Simulation summary

1. amorphous GeO2, one NH3 molecule: PBE0-D3(BJ) on r2SCAN+rVV10 geometries (remark: not checked against measurements; a learned potential made the glass) dissolution energy at the most favourable site (referenced to the free gas, negative for binding, 5-cell median) -1.24 eV